Simulation summary

| formula | symmetry | system | functional | work function [eV] |
|---|---|---|---|---|
| Co4H | Pm-3m | (111) surface | DFT-r2SCAN | 5.02 |